When the reaction Ru(dmbd)(CO)3 → RuC9H10O3* (in which the surface's O-H bond parts; Ru(dmbd)(CO)3 = tricarbonyl(2,3-dimethylbutadiene)ruthenium) on hydroxylated h-La2O3(0001) with 10.0 OH nm⁻² (surface cell area 1.20 nm²) is calculated with r²SCAN+rVV10 (remark: the slab has a lower form; the surface has many forms, and lower ones may exist), the d_TS(C–O) of the bond formed in the reaction is 1.94 Å, the d_TS(O–H) of the bond cleaved in the reaction is 1.00 Å, the lower bound on the magnitude of the imaginary vibrational frequency at the transition state is 209 1/cm and the zero-point energy difference between the transition state and the separated reactants is 0.01 eV. When the reaction Ru(acac)2(CO)2 → RuC12H14O6* (in which its C bonds to the surface's O; Ru(acac)2(CO)2 = bis(acetylacetonato)dicarbonylruthenium) on amorphous TiO2 film surface with an areal OH density of 4.1/nm² (surface cell area 1.46 nm²) is calculated with r²SCAN+rVV10 (remark: one patch of a glass that a learned potential made), the d_TS(C–O) of the bond formed in the reaction is 1.76 Å and the lower bound on the magnitude of the imaginary vibrational frequency at the transition state is 310 1/cm.